Computed values

hexagonal Ta₂Hf [P6/mmm, No. 191] by PET-OMat-S (machine-learned potential) (remark: without LO-TO splitting) → top optical phonon 115 cm⁻¹
cubic InIrFeHf [F4̄3m, No. 216], (110) in-plane biaxial strain of +2.4% by GGA-PBEsol (remark: without LO-TO splitting) → top optical phonon 216 cm⁻¹
V3Zn6Al2Ga [C2/m], -0.75% biaxial strain in the (001) plane by GGA-PBEsol (remark: without LO-TO splitting) → top optical phonon 366 cm⁻¹
tetragonal NiMg [P4/mmm, No. 123] by PET-OMat-S (machine-learned potential) (remark: doubtful: it relaxed to a cell whose proportions differ from the given one's by over 8%; without LO-TO splitting) → top optical phonon 279 cm⁻¹
tetragonal PtSr₂H₄ [I4/mmm, No. 139], (001) in-plane biaxial strain of -1% by r²SCAN (remark: without LO-TO splitting) → top optical phonon 2062 cm⁻¹
hexagonal Au₃Zr [P6₃/mmc, No. 194] by GGA-PBEsol (remark: without LO-TO splitting) → top optical phonon 176 cm⁻¹
trigonal MgRaPH [P3m1, No. 156], at the lattice parameters of RaMgAsH by GGA-PBEsol (remark: without LO-TO splitting) → top optical phonon 930 cm⁻¹
tetragonal CuScO₂ [P4̄2₁m, No. 113] by r²SCAN (remark: without LO-TO splitting) → top optical phonon 532 cm⁻¹